Simulation summary

| Compound | System | Functional | Sheet deformation energy [eV] |
|---|---|---|---|
| isolated Zr atom on substrate-free 1T-PtS2 single layer with a cross-layer S vacancy pair on nearest-neighbour top and bottom sites | at the first-order saddle point of the penetration path | r2SCAN+rVV10 | 1.53 |